With PBEsol on r2SCAN geometries, we obtain for ruthenium diffusing by the vacancy mechanism in VN (P-6m2) (substitutional on the V site, paired with a V vacancy, chemical potentials limited by the elemental phases or spontaneous vacancy formation, competing compounds neglected) (remark: the same calculation in r2SCAN missed its lab check; diffusion in real samples may be far faster) a diffusion activation energy at the equilibrium vacancy concentration under V-rich conditions of 7.35 eV and a diffusion activation energy at the equilibrium vacancy concentration under N-rich conditions of 4.59 eV. With RPBE on r2SCAN geometries, we obtain for zinc diffusing by the vacancy mechanism in TaC (Fm-3m) (substitutional on the C site, paired with a C vacancy, chemical potentials limited by the elemental phases or spontaneous vacancy formation, competing compounds neglected) (remark: the same calculation in r2SCAN missed its lab check; diffusion in real samples may be far faster) a diffusion activation energy at the equilibrium vacancy concentration under Ta-rich conditions of 2.86 eV and a diffusion activation energy at the equilibrium vacancy concentration under C-rich conditions of 3.27 eV. Calculations on silicon diffusing by the vacancy mechanism in Zr (P6_3/mmc) (substitutional on the Zr site, paired with V_Zr) with optB86b-vdW on r2SCAN geometries (remark: the same calculation in r2SCAN missed its lab check on differences between solutes) yield an activation energy of diffusion with equilibrium vacancies of 3.25 eV and an activation energy for diffusion with a frozen-in vacancy concentration of 1.08 eV. Calculations on In migration by the vacancy mechanism in TiSi2 (Fddd) (on Si's site, paired with a vacancy of Si, axes a < b < c, rich limits set by the pure elements or spontaneous vacancies, ignoring other compounds) with r²SCAN (remark: this method missed its lab check; diffusion in real samples may be far faster) yield a diffusion activation energy at the equilibrium vacancy concentration under Ti-rich conditions of 2.11 eV and a diffusion activation energy at the equilibrium vacancy concentration under Si-rich conditions of 2.91 eV. Calculations on Ru migration by the vacancy mechanism in Ti5Si3 (P63/mcm) (on Ti's site, paired with a vacancy of Ti, rich limits set by the pure elements or spontaneous vacancies, ignoring other compounds) with PBEsol on r2SCAN geometries (remark: the same calculation in r2SCAN missed its lab check; diffusion in real samples may be far faster) yield a diffusion activation energy at the equilibrium vacancy concentration under Ti-rich conditions of 5.87 eV and a diffusion activation energy at the equilibrium vacancy concentration under Si-rich conditions of 4.53 eV. With optB86b-vdW on r2SCAN geometries, we obtain for Mg migration by the vacancy mechanism in WSi2 (I4/mmm) (on Si's site, paired with a vacancy of Si, rich limits set by the pure elements or spontaneous vacancies, ignoring other compounds) (remark: the same calculation in r2SCAN missed its lab check; may not be converged with the cell's size; diffusion in real samples may be far faster) a diffusion activation energy at the equilibrium vacancy concentration under W-rich conditions of 2.30 eV and a diffusion activation energy at the equilibrium vacancy concentration under Si-rich conditions of 2.76 eV. Calculations on nickel diffusing by the vacancy mechanism in Ta (Im-3m) (substitutional on the Ta site, paired with V_Ta) with r²SCAN (remark: this method missed its lab check on differences between solutes) yield an activation energy of diffusion with equilibrium vacancies of 4.21 eV and an activation energy for diffusion with a frozen-in vacancy concentration of 1.04 eV. With optB86b-vdW on r2SCAN geometries, we obtain for platinum diffusing by the vacancy mechanism in AlRu (Pm-3m) (substitutional on the Ru site, paired with a Ru vacancy, chemical potentials limited by the elemental phases or spontaneous vacancy formation, competing compounds neglected) (remark: the same calculation in r2SCAN missed its lab check; diffusion in real samples may be far faster) a diffusion activation energy at the equilibrium vacancy concentration under Ru-rich conditions of 3.88 eV and a diffusion activation energy at the equilibrium vacancy concentration under Al-rich conditions of 2.62 eV. Calculations on gold diffusing by the vacancy mechanism in NiSi (Pnma) (substitutional on the Si site, paired with a Si vacancy, b < a < c setting, chemical potentials limited by the elemental phases or spontaneous vacancy formation, competing compounds neglected) with optB86b-vdW on r2SCAN geometries (remark: the same calculation in r2SCAN missed its lab check; diffusion in real samples may be far faster) yield a diffusion activation energy at the equilibrium vacancy concentration under Ni-rich conditions of 2.15 eV and a diffusion activation energy at the equilibrium vacancy concentration under Si-rich conditions of 3.13 eV. Calculations on nickel diffusing by the vacancy mechanism in Ta4N3 (I4/mmm) (on the Ta site next to a vacancy of Ta, ordered alloy, rich-limit μ from the elements or from spontaneous vacancy formation, ignoring other compounds) with RPBE on r2SCAN geometries (remark: the same calculation in r2SCAN missed its lab check; diffusion in real samples may be far faster) yield a diffusion activation energy at the equilibrium vacancy concentration under Ta-rich conditions of 3.77 eV and a diffusion activation energy at the equilibrium vacancy concentration under N-rich conditions of 3.68 eV. With RPBE on r2SCAN geometries, we obtain for Mg migration by the vacancy mechanism in CoSi2 (Fm-3m) (on Si's site, paired with a vacancy of Si, rich limits set by the pure elements or spontaneous vacancies, ignoring other compounds) (remark: the same calculation in r2SCAN missed its lab check; an upper bound; diffusion in real samples may be far faster) a diffusion activation energy at the equilibrium vacancy concentration under Co-rich conditions of 2.76 eV and a diffusion activation energy at the equilibrium vacancy concentration under Si-rich conditions of 3.38 eV. With RPBE on r2SCAN geometries, we obtain for molybdenum diffusing by the vacancy mechanism in Cu (Fm-3m) (substitutional on the Cu site, paired with V_Cu) (remark: the same calculation in r2SCAN missed its lab check on differences between solutes) an activation energy of diffusion with equilibrium vacancies of 1.82 eV and an activation energy for diffusion with a frozen-in vacancy concentration of 0.86 eV.